DFT results

compound, symmetry, case, functional, remark, result
diamond-cubic Ge, -, +1.5% biaxial strain in the (001) plane, PBEsol, doubtful, density of states within about 0.2 eV of the Fermi energy 0.025 states/eV per atom
half-Heusler MgCuBi, -, -, PBEsol, -, density of states within about 0.2 eV of the Fermi energy 0.193 states/eV per atom; mean Fermi velocity ⟨vF⟩ 7.888 10⁵ m/s; Hill shear modulus 32.71 GPa; Young's modulus E in the Hill approximation 83.96 GPa; C11 102.0 GPa; C12 45.85 GPa
CsCl-type CuPd, -, -, optB88-vdW, doubtful, density of states within about 0.2 eV of the Fermi energy 0.678 states/eV per atom
L12 LiAl3, -, -, SevenNet-0 (machine-learned potential), -, ΔEf -0.1 eV atom⁻¹
ZnSiN2, "R3m, #160", "+4.5% biaxial strain in the (11-20) plane, other dimensions held", PBEsol, -, "energy difference ΔE with respect to the unstrained lattice 48.78 meV atom⁻¹; average in-plane normal stress (+ tensile, − compressive) 15.27 GPa"
PtCuAl2, "P4/mmm, #123", -, PBE, without LO-TO splitting, highest Γ-point phonon frequency 304 cm⁻¹
Y3Cu2Au, P-3m1, -, PBEsol, -, bulk elastic modulus 84 GPa
Nb2TiC3, Immm, -, PBEsol, -, Debye characteristic temperature from elastic data 828.9 K